DFT results

chalcopyrite silver aluminum sulfide, (110) surface plane, slab thickness = 8.0 Å by DFT-PBEsol → CBM depth below vacuum 3.98 eV
tungsten molybdenum sulfide W$_2$MoS$_6$ (space group Cm), freestanding sheet, 2 monolayers by DFT (LDA) (remark: doubtful) → CBM depth below vacuum 4.34 eV
ordered Ga$_{0.6}$Al$_{0.4}$As (space group Imm2), (100) surface plane, slab thickness = 8.1 Å by rSCAN → CBM depth below vacuum 4.04 eV
titanium dioxide-II (space group Pbcn), (010) surface plane, slab thickness = 8.2 Å by DFT-PBEsol → CBM depth below vacuum 4.52 eV; vs experimental value: TiO2 (rutile, P42/mnm): electron affinity = 3.9 eV (approximate)
ordered Ge$_{0.25}$Si$_{0.75}$ (space group C2/m), (100) surface plane, 6.3 Å layer with hydrogen surface passivation by DFT (LDA) → CBM depth below vacuum 3.67 eV
Si5C (space group I-4m2), (100) surface, 5.4 Å film, hydrogen-capped by DFT-r2SCAN → CBM depth below vacuum 3.75 eV
wurtzite aluminum nitride (space group P6$_3$mc), (10$\bar{1}$0) surface plane, slab thickness = 8.1 Å by DFT-PBE → CBM depth below vacuum 3.09 eV; vs experimental value: AlN (P63mc): electron affinity = 1.9 eV
rock-salt rubidium hydride, (110) surface plane, slab thickness = 12.6 Å by HSE06@PBE → CBM depth below vacuum 0.76 eV